rev-vdW-DF2 run on clean Ru(10-10) single-crystal surface, ordered monolayer of the amine C4H11N (R-NH2 → RNH2*, R = butyl) (remark: not checked against measurements; a small difference, which magnifies errors) finished: reaction energy ΔE_r per molecule inserted into the monolayer (from 3.49 to 4.36 molecules/nm², negative if downhill) = -1.2 eV
optB88-vdW on rev-vdW-DF2 geometries run on clean Ni(111) single-crystal surface, ordered monolayer of the carboxylic acid C12H24O3 (R-COOH → RCOO* + ½ H2, R = 11-hydroxyundecyl) (remark: not checked against measurements; a small difference, which magnifies errors) finished: reaction energy ΔE_r per molecule inserted into the monolayer (from 3.85 to 4.81 molecules/nm², negative if downhill) = -2.4 eV, reaction energy ΔE_r per molecule inserted into the monolayer (from 4.81 to 5.50 molecules/nm², negative if downhill) = -2.2 eV
rev-vdW-DF2 run on bare monoclinic ZrO2(001), ordered monolayer of the amine C6H7N (R-NH2 → RNH2*, R = phenyl) (remark: not checked against measurements; the surface may rebuild to a lower form; a small difference, which magnifies errors; at one density or more, includes a rearrangement of the surface) finished: reaction energy ΔE_r per molecule inserted into the monolayer (from 2.48 to 3.73 molecules/nm², negative if downhill) = -1.4 eV
rev-vdW-DF2 run on bare Al(111), ordered monolayer of the phosphonic acid C6H7O3P (R-PO(OH)2 → RPO3H* + ½ H2, R = phenyl) (remark: not checked against measurements; a thicker slab binds a little more weakly; a small difference, which magnifies errors) finished: reaction energy ΔE_r per molecule inserted into the monolayer (from 3.63 to 4.15 molecules/nm², negative if downhill) = -2.5 eV, reaction energy ΔE_r per molecule inserted into the monolayer (from 4.15 to 4.84 molecules/nm², negative if downhill) = -2.7 eV
r²SCAN+rVV10 on rev-vdW-DF2 geometries run on bare (101)-oriented anatase TiO2 substrate, ordered monolayer of the phosphonic acid C7H9O3P (R-PO(OH)2 → RPO3H* + H*, R = benzyl, H* on a surface anion) (remark: not checked against measurements; a small difference, which magnifies errors; at one density or more, protons moved, so the layer isn't quite the equation's product) finished: reaction energy ΔE_r per molecule inserted into the monolayer (from 2.58 to 3.45 molecules/nm², negative if downhill) = -2.2 eV, reaction energy ΔE_r per molecule inserted into the monolayer (from 3.45 to 5.17 molecules/nm², negative if downhill) = -1.2 eV
rev-vdW-DF2 run on hydroxylated α-Al2O3(1-102), with 4.1 terminal OH and 4.1 bridging OH per nm², ordered monolayer of the aminosilane C14H16F17NSi (O-H* + R-SiMe2(NMe2) → O-SiMe2R* + HNMe2, R = 1H,1H,2H,2H-perfluorodecyl) (remark: not checked against measurements; a small difference, which magnifies errors) finished: reaction energy ΔE_r per molecule inserted into the monolayer (from 2.05 to 2.74 molecules/nm², negative if downhill) = -0.9 eV
optB88-vdW on rev-vdW-DF2 geometries run on clean Ta(110) single-crystal surface, ordered monolayer of the phosphonic acid C2H7O3P (R-PO(OH)2 → RPO3H* + ½ H2, R = ethyl) (remark: not checked against measurements; a small difference, which magnifies errors) finished: reaction energy ΔE_r per molecule inserted into the monolayer (from 3.72 to 4.35 molecules/nm², negative if downhill) = -3.9 eV, reaction energy ΔE_r per molecule inserted into the monolayer (from 4.35 to 5.21 molecules/nm², negative if downhill) = -2.4 eV
rev-vdW-DF2 run on bare tetragonal SrTiO3(001), SrO-ended, ordered monolayer of the amine C12H27N (R-NH2 → RNH2*, R = dodecyl) (remark: not checked against measurements; a small difference, which magnifies errors) finished: reaction energy ΔE_r per molecule inserted into the monolayer (from 3.30 to 4.95 molecules/nm², negative if downhill) = -1.7 eV